DFT results

According to PBEsol, Hf₃C₂ (P6₃/mmc) has a formation enthalpy of -0.8 eV per atom.